First-principles data

According to r2SCAN+rVV10, the (101) facet of Mg2Pt4Pd2B (I4/mmm) (t_film = 18.6 Å) has a density of states N(E) averaged over approximately EF ± 0.2 eV of 0.456 states/eV per atom. According to optB88-vdW, the (0001) surface of FeCo4 (R-3m) (12.0 Å film) has a density of states N(E) averaged over approximately EF ± 0.2 eV of 1.083 states/eV per atom, a spin polarization near the Fermi level of -73.91 % and a maximum local spin moment of 2.607 Bohr magnetons. At the r²SCAN level, the (11-20) surface of Mo2CoNi2Si4 (P-3m1) (3.8 Å film) shows a density of states N(E) averaged over approximately EF ± 0.2 eV of 0.767 states/eV per atom. At the MS-B86bl level, the (010) surface of RhCoCuAl3 (Amm2) (10.4 Å film) shows a density of states N(E) averaged over approximately EF ± 0.2 eV of 0.507 states/eV per atom. According to GGA-PBEsol, the (11-20) facet of PtBi2Se (R-3m) (t_film = 4.0 Å) has a density of states N(E) averaged over approximately EF ± 0.2 eV of 0.256 states/eV per atom. According to r2SCAN+D3(BJ), the (010) facet of TaMoN (Cm) (t_film = 4.4 Å) has a density of states N(E) averaged over approximately EF ± 0.2 eV of 0.463 states/eV per atom. At the optPBE-vdW level, FeCo3Ni3 (R3m) shows a density of states N(E) averaged over approximately EF ± 0.2 eV of 1.172 states/eV per atom, a spin polarization near the Fermi level of -65.72 % and a maximum local spin moment of 2.297 Bohr magnetons. At the LDA level, the (010) surface of Ca6PdAu5 (Cmmm) (22.6 Å film) shows a density of states N(E) averaged over approximately EF ± 0.2 eV of 0.657 states/eV per atom. According to r²SCAN, the (101) facet of La3Ti2N6 (I4/mmm) (t_film = 3.9 Å) has a density of states N(E) averaged over approximately EF ± 0.2 eV of 0.639 states/eV per atom. At the TASK level, TiW (Cmme) shows a density of states N(E) averaged over approximately EF ± 0.2 eV of 1.188 states/eV per atom and a mean Fermi speed of 3.323 10⁵ m/s. According to GGA-PBEsol, the (110) surface of TiPtCuAl (F-43m) (6.5 Å film) has a density of states N(E) averaged over approximately EF ± 0.2 eV of 0.761 states/eV per atom. According to GGA-PBEsol, the (100) facet of CrAs2 (C2/m) (t_film = 11.5 Å) (remark: doubtful) has a density of states N(E) averaged over approximately EF ± 0.2 eV of 0.529 states/eV per atom, a spin polarization near the Fermi level of 6.53 % and a maximum local spin moment of 1.484 Bohr magnetons. According to GGA-PBEsol, La2PtAs (Cmcm) has a density of states N(E) averaged over approximately EF ± 0.2 eV of 0.709 states/eV per atom. According to HSE, the (11-20) facet of NiAuSnSb (P3m1) (t_film = 4.1 Å) has a density of states N(E) averaged over approximately EF ± 0.2 eV of 0.398 states/eV per atom. According to r²SCAN, the (100) facet of FeRh2Co (I-4m2) (t_film = 5.5 Å) has a density of states N(E) averaged over approximately EF ± 0.2 eV of 0.953 states/eV per atom, a spin polarization near the Fermi level of -37.52 % and a maximum local spin moment of 3.289 Bohr magnetons. According to GGA-PBEsol, the (010) facet of La6Ru2Zn (C2/m) (t_film = 10.5 Å) has a density of states N(E) averaged over approximately EF ± 0.2 eV of 1.012 states/eV per atom. At the optB88-vdW level, the (11-20) facet of CoNiCu2 (R-3m) (t_film = 6.2 Å) shows a density of states N(E) averaged over approximately EF ± 0.2 eV of 0.972 states/eV per atom, a spin polarization near the Fermi level of -59.37 % and a maximum local spin moment of 1.794 Bohr magnetons. According to GGA-PBEsol, the (100) surface of Sr3Cr2O8 (C2) (8.6 Å film) has a density of states N(E) averaged over approximately EF ± 0.2 eV of 0.563 states/eV per atom, a spin polarization near the Fermi level of 99.65 % and a maximum local spin moment of 1.116 Bohr magnetons. At the GGA-PBEsol level, the (100) facet of Mg7Sn (I4/mmm) (t_film = 4.5 Å) (remark: doubtful) shows a density of states N(E) averaged over approximately EF ± 0.2 eV of 0.634 states/eV per atom. At the r²SCAN level, the (100) facet of Fe3Al2 (Fdd2) (t_film = 4.3 Å) (remark: doubtful: the cell's symmetry or starting geometry may have kept it from a lower structure) shows a density of states N(E) averaged over approximately EF ± 0.2 eV of 0.857 states/eV per atom, a spin polarization near the Fermi level of -44.27 % and a maximum local spin moment of 2.780 Bohr magnetons. At the vdW-DF-cx level, the (100) facet of Au2In (Cmc2_1) (t_film = 6.6 Å) (remark: doubtful: the cells may differ in a second way, such as a distortion that only some of them made, so their differences needn't come from the stated change) shows a density of states N(E) averaged over approximately EF ± 0.2 eV of 0.368 states/eV per atom. At the HSE level, HgBi2 (P-3m1) shows a density of states N(E) averaged over approximately EF ± 0.2 eV of 0.239 states/eV per atom. According to HLE17, the (0001) facet of Zn4Al3 (P6_3/m) (t_film = 9.2 Å) has a density of states N(E) averaged over approximately EF ± 0.2 eV of 0.355 states/eV per atom. According to GGA-PBEsol, the (11-20) surface of AgCrTe2 (R-3m) (7.9 Å film) (remark: doubtful) has a density of states N(E) averaged over approximately EF ± 0.2 eV of 0.149 states/eV per atom.